Calculated properties

Within r2SCAN ΔSCF on r2SCAN+rVV10 geometries, a Hf atom (in a molecule with no bond to the surface; bonded to 12 C) of intact adsorbed HfCp2Me2 on a-Al2O3 (7.2 OH/nm²) (coverage 0.90 per nm²) (remark: its lab check passed, but had no case like this; one small patch, and a learned potential made the glass; the surface is metastable, as it has a lower form; its calibration, in a metal, may not carry over; less sure for a transition metal in a compound) is found to have a Hf 4f7/2 core ionization energy (relative to the vacuum level of the surface with no adsorbate, calibrated using one experimental peak) of 20.33 eV.